compound	space group	system	functional	remark	result
Ru substituting for Co at the Σ9 (221)[1-10] symmetric tilt grain boundary in fluorite CoSi2	-	2.36 solute atoms per nm²	r²SCAN + Landauer transport	this method missed its lab check on pure metals' clean boundaries; may not be converged	specific resistance added to the clean boundary's -0.2 fΩ m²; specific resistance 1.78 fΩ m²; mean electron reflection probability 59.1 %; Landauer conductance per area 0.3325 ×10¹⁵ S/m²
amorphous In-Ga-O with In:Ga = 1:2	-	H atom (neighbours Ga at 1.59 Å (which has 4 O); nearest O at 2.41 and 2.52 Å; H at 2.29 Å) at an O vacancy holding two H (charge 0; as two H on metals; the missing O was bonded to 3 Ga; nearest metals Ga at 1.9 Å, Ga at 2.3 Å, Ga at 2.4 Å, Ga at 2.9 Å and Ga at 3.0 Å)	r2SCAN meta-GGA	such values missed their lab check, which had only other elements; a learned potential made the glass	quadrupole coupling C_Q of ²H 0.062 MHz; field-gradient asymmetry η 0.26
α-cristobalite SiO2(101) with 4.9 single silanols per nm²	-	band of the symmetric Ru-C stretch of CH bonded to two C and Ru (one mode per cell) at the reacting site before the step O-Ru(C5H5)* + HCOOH → O-Ru(O2CH)* + CpH (earlier: RuCp2 binds at O-H and loses Cp as CpH), 1.6 nm² cell	DFT (PBEsol)	-	mean length of the stretching bonds 2.103 Å
interstitial Au impurity in hydrogenated silicon nitride dielectric (amorphous SiN:H, [H] = 20 at.%)	-	total charge +1, sample mean over the set of cells	r2SCAN meta-GGA	the glass is a bond-switching model; the guest binds to a flaw of the glass in some cells	Bader charge of Au (at the start of migration) -0.68 e; net spin moment (at the start of migration) 0.0 μB; distance from Au to its nearest atom (at the start of migration) 2.11 Å; strain energy of the glass (at the start of migration) 3.17 eV
amorphous InGaZnO_x (In/Ga/Zn molar ratio 3/2/1)	-	O atom (bonded to 3 In and 1 Ga; 2.88 Å from the defect) at an O vacancy holding one H (charge +1; as H on metal; the missing O was bonded to 1 In, 1 Ga and 1 Zn; nearest metals Ga at 1.8 Å, In at 2.1 Å, Zn at 2.3 Å, Ga at 3.1 Å and In at 3.7 Å)	r2SCAN meta-GGA	such values missed their lab check; a learned potential made the glass; the sign means little, as η is near 1	quadrupole coupling C_Q of ¹⁷O 1.62 MHz; field-gradient asymmetry η 0.95
monoclinic hafnium(IV) oxide	-	Ir-on-Hf substitution (Ir_{Hf}), charge +2, spin 3/2, about C1 symmetry, nucleus: Hf with 7 O at 2.02 to 2.40 Å, 3.39 Å from the atom with the most spin	r²SCAN on HSE06 geometries	the ground state is unsure	net spin on the atom (in its Voronoi cell) 0.004 electrons
amorphous In-Zn-O with In:Zn = 1:1	-	In atom (bonded to 5 O; 3.81 Å from the defect) at an O vacancy holding two H (charge 0; as two H on metals; the missing O was bonded to 3 In and 1 Zn; nearest metals Zn at 1.9 Å, In at 2.1 Å, In at 2.2 Å, In at 2.8 Å and In at 3.0 Å)	r2SCAN meta-GGA	such values missed their lab check, which had only other elements; a learned potential made the glass	quadrupole coupling C_Q of ¹¹⁵In -194 MHz; field-gradient asymmetry η 0.89
reaction AlBr* + H* → Al* + HBr* on Al-terminated D023-ZrAl3(110)	-	-	RPBE//rev-vdW-DF2	the path's real top is probably higher; only an estimate, as no saddle converged	activation barrier from the separately adsorbed reactants 1.67 eV
In2O3 (cubic, Ia-3) with a substitutional Mo content of 4.8×10²⁰/cm³ (1.56% of In lattice sites)	-	neutral dopants periodically arranged on sites of symmetry -3 with 6-fold oxygen coordination, undoped lattice constants from r2SCAN, SOC omitted	LAK on r²SCAN geometries	the same calculation in HSE06 missed its lab check; another form is close in energy, and other methods may prefer it; dopant states pin the Fermi level, so the carrier count is an estimate	Fermi level above the valence band edge 2.368 eV; rise of the absorption edge 0.448 eV
gallium mononitride (GaN)	-	In-Mn pair (In_{Ga}–Mn_{Ga}), charge +1, spin 3/2, about C1 symmetry, nucleus: In with 4 N at 2.09 to 2.16 Å, part of the defect, 3.21 Å from the atom with the most spin	DD-PBE0 on HSE06 geometries	the isotropic part lacks core polarization	isotropic ¹¹⁵In hyperfine coupling a 31.9 MHz; axial ¹¹⁵In hyperfine coupling b (A∥ = a + 2b) 1.40 MHz
otherwise bare IrO2(110) surface with adsorbed acetylacetone enol	-	molecularly adsorbed at 0.83 per nm²	rev-vdW-DF2	the same calculation in r2SCAN+rVV10 missed its lab check; the thin slab distorts; at best metastable, as a reacted form is lower in r2SCAN+rVV10	adsorption energy (negative if bound) -3.12 eV
amorphous InGaZnO4	-	O atom (bonded to 1 In, 2 Ga and 1 Zn; 3.53 Å from the defect) at an O vacancy with one H 3.5 Å away (charge -1; as H on metal; the missing O was bonded to 3 In and 1 Ga; the metals nearest to the vacant site are In at 1.6 Å, In at 1.8 Å, In at 2.2 Å, Zn at 3.5 Å and Ga at 3.6 Å)	r2SCAN meta-GGA	such values missed their lab check; a learned potential made the glass; metals trap two of the electrons, and in HSE06 such forms are almost never as stable as charge +1	quadrupole coupling C_Q of ¹⁷O -2.40 MHz; field-gradient asymmetry η 0.77
solid Ti(C6H10NO2)2(OtBu)2 (C6H10NO2 has SMILES CC([O-])=CC(=O)N(C)C)	-	molecular crystal, space group C2/c, 2 formula units per primitive cell	r²SCAN+rVV10//rev-vdW-DF2	the same calculation in rev-vdW-DF2 missed its lab check on differences between like compounds	sublimation enthalpy at 298 K 158.0 kJ/mol
elementary step C2H6* + * → C2H5* + H* on NiAl(100) with Al termination	-	-	r²SCAN+rVV10//rev-vdW-DF2	the same calculation in rev-vdW-DF2 missed its lab check	activation barrier from the adsorbed reactant 0.90 eV; energy of the transition state relative to the gas-phase reactant 0.72 eV
titanium trialuminide (TiAl3)	I4/mmm	vacancy-mediated migration of Bi, occupying the Al lattice site, associated with a missing Al atom	r2SCAN meta-GGA	not checked against measurements; an upper bound; activation energies built on it missed their lab check	migration barrier (within the (001) plane) 1.13 eV; upper bound on the migration barrier (in all three dimensions) 1.85 eV; top of the highest hop in which the guest moves (above the lowest guest-vacancy pair) 0.65 eV
ZrO2 in the tetragonal P42/nmc phase with 6.25% calcium and 6.25% molybdenum substitution on the cation sublattice	-	fully relaxed Zr28Ca2Mo2O64 supercell, one special quasi-random structure	r²SCAN+rVV10	not checked against measurements	mean optical permittivity 5.11
wurtzite ZnO, clean (10-10) surface	-	ordered monolayer of the phosphonic acid C6H6F9O3P (R-PO(OH)2 → RPO3H* + H*, R = 1H,1H,2H,2H-perfluorohexyl, H* on a surface anion), grafting density 1.99 molecules/nm², 1 per simulation cell	rev-vdW-DF2	this kind of calculation missed its lab check; such tilts were far too large	tilt of the tails from the surface normal 92 degrees
arsenic substituting for silicon at the coincidence interface of B20-structure CoSi(001) with titanium (0001)	-	Γ = 1/1.15 atoms/nm², 6:15 interface supercell, twisted by 0°, Ti lattice strained 3.4% and -0.5%	RPBE	not checked against measurements; an idealized interface, with no sites tried inside the Ti; the partner has distorted; a lower structure may exist; a lower, rearranged form isn't counted; the interface was relaxed in a higher electronic state	segregation energy from a substitutional site in bulk CoSi (negative if bound) (most stable site) -0.89 eV
the reaction Hf(N(CH3)2)2(NH3)(Cp)* → Hf(HN(CH3)2)(N(CH3)2)(NH2)(Cp)* on Hf/N-terminated HfN(100)	-	-	RPBE//rev-vdW-DF2	a much lower path may exist; further bonds break past the saddle	activation barrier from the adsorbed reactant 1.12 eV
aluminium nitride (AlN)	-	Si-vacancy pair (Si_{Al}–V_{N}), charge 0, C3v symmetry, atom: the defect's Si, with 3 N as neighbours	r2SCAN meta-GGA	-	single-atom (Einstein) wavenumber (stiffest axis, with all other atoms held) 442 cm-1; single-atom (Einstein) wavenumber (middle axis, with all other atoms held) 410 cm-1; single-atom (Einstein) wavenumber (softest axis, with all other atoms held) 405 cm-1
titanium(IV) oxide (TiO2)	P42/mnm	rutile structure, uniaxial tensile stress along [001]	r2SCAN meta-GGA	past the first instability in r2SCAN	transverse strain (perpendicular to the load and to [100], at 45% tensile strain) -8.3 %
Ga at the coincidence interface of Cu(111) with N-terminated TiN(111)	-	substituting for Cu 0.8 Å from the interface plane, one solute atom per 0.66 nm², matched at 4:3 surface cells, rotated by 30°, TiN strained by -2.4% and -2.4%	r2SCAN meta-GGA	not checked against measurements; an idealized interface, with no sites tried inside the TiN	segregation energy from a substitutional site in bulk Cu (negative if bound) 0.27 eV
aqueous-phase [Au(NO3)2]−	-	linear, singlet, ligand bound by 2 O; ligand, in any protonation state: nitrate	ωB97M-V/SMD//B3LYP-D4 with no outer waters	-	Wiberg bond order from Au to the ligand's O 0.33
lattice diffusion of Pb in Rh	-	-	r2SCAN meta-GGA	this method missed its lab check	activation energy including any defect formation 3.24 eV
Br-adsorbed Ir(100) (θ = 3.4 Br/nm², initially adsorbate-free surface)	-	surface unit cell of 1.18 nm²	rev-vdW-DF2//r²SCAN+rVV10	r2SCAN+rVV10 missed its lab check on level shifts	work function 5.11 eV; change in work function from the unmodified surface -0.69 eV
t-PbZr0.5Ti0.5O3(001) (space group P4mm) between TiC(001) electrodes in short circuit	-	17 cation planes thick, ending in (Zr,Ti)O2, ordered alloy, rock-salt TiC strained to fit the film, abrupt single-domain model	TASK on r²SCAN+rVV10 geometries	the same calculation in HSE06 missed its lab check; the electrode is strained by up to 7.7%; carriers spilled into the film in r2SCAN+rVV10, so barriers and fields reflect a pinned band edge, not the interface	electron barrier (interface that the polarization points away from) 1.33 eV; electron barrier (interface that the polarization points toward) -0.18 eV; hole barrier (interface that the polarization points away from) 2.10 eV; hole barrier (interface that the polarization points toward) 3.61 eV
normal Hf–O bond near the HfO2/InAs interface on the In-terminated (001) face	-	3.2 Å into the amorphous HfO2 from interface 1, the upper cation-terminated (001) face of InAs against HfO2, total charge 0, reaction: among the atoms of Hf-O + H2, a step that breaks In-O, In-O, O-Hf, O-Hf, Hf-O and H-H and forms In-O, In-H, O-Hf, O-H, O-Hf, Hf-O and Hf-O	r2SCAN meta-GGA	one path at one site in one model; not checked against measurements	reaction energy (final less initial state) 0.34 eV
rhodium monosilicide (RhSi)	Pnma	unsupported (001) film with a thickness of 1.91 nm, made, 24-atomic-layer slab, Si-terminated on both sides, unrelaxed spacing of 0.93 Å to the subsurface Rh layer	RPBE on rescaled r²SCAN geometries	not checked against measurements	excess energy over the bulk crystal (0 K) 0.169 eV/atom; excess energy per nominal surface area (0 K) 1.86 J/m²
clean InAs(111)B-(2×2) surface	-	reaction Zn(CH3)2(g) → ZnCH3* + CH3* (dissociative adsorption) at two atoms of one trimer (bare As and bare As), surface cell area 1.92 nm²	HSE06-D3(BJ)//r²SCAN+rVV10	not checked against measurements	adsorption energy before reaction (negative if bound) -0.66 eV
molybdenum (Mo)	Im-3m	atomic sulfur adsorbed on the (110) surface, (5 4 -1) vicinal slab, no reconstruction, steps ∥ [1-11], terraces 11.5 Å across, 1 S/8.1 Å of step, mid-terrace adsorption with 4-fold bonding to terrace Mo	DFT (PBEsol)	-	height above the unrelaxed terrace 1.62 Å; shortest S-Mo distance 2.36 Å
sixfold-coordinated site on the α-AlF3 (01-12) surface	-	reaction AlH2* + F* + SiH4(g) → AlH3* + SiH3F(g) at a top Al atom (originally bonded to 6 F), surface unit cell of 1.92 nm²	rev-vdW-DF2//r²SCAN+rVV10	not checked against measurements	reaction energy of the ligand's uptake 1.01 eV
amorphous In-Ga-O with In:Ga = 1:5	-	In atom (bonded to 5 O; 3.70 Å from the defect) at an O vacancy holding one H (charge +1; as H on metal; the missing O was bonded to 1 In and 2 Ga; nearest metals Ga at 1.7 Å, In at 2.1 Å, Ga at 2.3 Å, Ga at 3.2 Å and Ga at 3.4 Å)	LAK on r²SCAN geometries	such values missed their lab check, which had only other elements; a learned potential made the glass	quadrupole coupling C_Q of ¹¹⁵In 315 MHz